Calculated properties

orthorhombic SrAu2SiSe4 (I222, orthorhombic) by a photodiode's simulation (drift-diffusion, with HSE06's gap and carriers and r2SCAN+rVV10's spectrum) (remark: for evenly absorbed light, since the calculation absorbs none) → photodiode bandwidth 2.40 GHz, saturation current density 582.6 A/cm²
Ag2HgCl5 (C2/c) by r2SCAN+rVV10 → formation energy -0.66 eV per atom
cubic CuZr4S8 (F-43m, cubic) by DFT (r2SCAN) → width of the clear window above the lowest plasmon 0.32 eV, width of the hyperbolic range of photon energy 0.00 eV, chroma C* 8, lightness L* 66.8, redness a* 2, yellowness b* 7
cubic perovskite strontium zirconate by hybrid DFT (HSE06) → theoretical band gap 4.87 eV
alpha-scandium by r2SCAN+rVV10 → largest atomic moment 0.45 μB, magnetisation 0.32 T, size of the spin polarisation at Fermi level 16 %, lead of parallel spins over the best other order 13 meV per magnetic atom
Mg3Ga2Se6 (R3) by ensemble Monte Carlo (on r2SCAN's valleys corrected by HSE06) → fall of the electrons' velocity between the field of its maximum and twice that field 19 %, maximum drift velocity of electrons 1.26 10⁷ cm/s, field at which electrons reach 90% of their maximum velocity 59 kV/cm, electron mobility along the field by Monte Carlo 330 cm²/(V s), mean energy of electrons at 100 kV/cm 0.191 eV, mean velocity of electrons over their first 50 nm at 100 kV/cm 1.38 10⁷ cm/s
CaCu4In (F-43m) by DFT (PBEsol) → magnetic moment 0.00 μB per atom
monoclinic InAl3N4 (Cm, monoclinic) by a model fitted to full electron-phonon transport (PBEsol, on bands fitted to HSE06's) → best power factor with electrons, as a mean over directions, by a model fitted to full matrix elements 14 μW/(cm K²)
orthorhombic Cd2ZnTe3 (Imm2, orthorhombic) by r2SCAN+rVV10 → volume 32.3 Å³ per atom
orthorhombic KEr4Ge4 (Pnma, orthorhombic), (0 1 0) surface by DFT (r2SCAN) → work function 2.06 eV
Zn3Ni3(AsO4)4 (P21/c) by r2SCAN+U → formation energy -1.47 eV per atom
hexagonal Hf6FeGa2 (P-62m, hexagonal) by DFT (r2SCAN) → volume 19.1 Å³ per atom
tetragonal Cd5Se4S (I-4, tetragonal), temperature: 300 by DFT (r2SCAN) → lattice thermal conductivity along c at 300 K by the Boltzmann equation in r2SCAN 6.29 W/(m K)
hexagonal scandium antimonide (ScSb) (P63/mmc, hexagonal) by hybrid DFT (HSE06) → theoretical band gap 0.00 eV
Ag2CdSiS4 (Pc), temperature: 300 by Boltzmann equation in the hybrid HSE06 → mean lattice thermal conductivity in HSE06 at 300 K 0.697 W/(m K), lattice thermal conductivity in its worst direction at 300 K by the Boltzmann equation in HSE06 0.65 W/(m K), ratio of the best direction's lattice thermal conductivity to the worst's at 300 K by the Boltzmann equation in HSE06 1.15, mean width of the phonons, as a share of their frequency, at 300 K by the Boltzmann equation in HSE06 5.58 %, share of the lattice thermal conductivity that is tunnelling between modes at 300 K by the Boltzmann equation in HSE06 19.71 %
Sc4GeSe3 (I4/mmm) by DFT (r2SCAN) → phonon-limited resistivity at 300 K along the best direction 22.13 μΩ cm